Calculated properties

r2SCAN meta-GGA gives D022 NbAl3(001) surface (top layer NbAl, then 2 Al) a work function φ of 4.55 eV.
r2SCAN meta-GGA predicts that a (001)-oriented surface of BaPtGe3 (barium platinum germanide) (I4mm, no. 107) (top layer Pt, then 2 Ge) has a work function φ of 4.99 eV.
r2SCAN meta-GGA predicts that a (001)-oriented surface of MnAu intermetallic (P4/mmm, no. 123) (top layer a half-occupied layer of Au, then Mn) has a work function φ of 4.44 eV.
r2SCAN meta-GGA predicts that a (100)-oriented surface of BaPtZnSn2 intermetallic (P4/nmm, no. 129) (top layer BaPtZnSn2, then BaPtZnSn2) has a work function φ of 3.64 eV.
r2SCAN meta-GGA predicts that B2 ScRu(111) surface (top layer Ru, then Sc) has a work function φ of 4.27 eV.
r2SCAN meta-GGA predicts that a (100)-oriented surface of PuMoB4 (plutonium molybdenum boride) (Pbam, no. 55) (top layer B, then PuMoB2) has a work function φ of 3.80 eV.
r2SCAN meta-GGA predicts that the (010) surface of V3GeC (Cmcm) (ending in 2 V over V) has a work function φ of 4.19 eV.
r2SCAN meta-GGA gives a (10-11)-oriented surface of Ba4Mn3ScO12 (barium manganese scandium oxide) (R-3m, no. 166) (top layer Sc, then Ba) a work function φ of 2.18 eV.
r2SCAN meta-GGA predicts that a (100)-oriented surface of ErZn12 intermetallic (I4/mmm, no. 139) (top layer ErZn4, then Zn) has a work function φ of 4.41 eV.
r2SCAN meta-GGA gives a (11-20)-oriented surface of Zr6CuBi2 intermetallic (P-62m, no. 189) (top layer Zr, then 2 Zr) a work function φ of 3.67 eV.
r2SCAN meta-GGA gives a (100)-oriented surface of BaPt2 intermetallic (Fd-3m, no. 227) (top layer a half-occupied layer of Pt, then Ba) a work function φ of 2.84 eV.
r2SCAN meta-GGA gives the (11-23) surface of Ti2S3 (R-3) (ending in 3 S over 3 Ti) a work function φ of 4.89 eV.
r2SCAN meta-GGA gives cubic Laves phase UMn2(100) surface (top layer U, then 2 Mn) a work function φ of 3.24 eV.
r2SCAN meta-GGA gives a (101)-oriented surface of SrNiGe3 (strontium nickel germanide) (I4mm, no. 107) (top layer Ge, then Ge and Ni) a work function φ of 4.68 eV.
r2SCAN meta-GGA predicts that a (100)-oriented surface of Mn2CoAl intermetallic (F-43m, no. 216) (top layer MnCo, then MnAl) has a work function φ of 3.88 eV.
r2SCAN meta-GGA gives the (001) surface of MgAu4Al (C2/m) (ending in half a plane of Al over Au) a work function φ of 4.37 eV.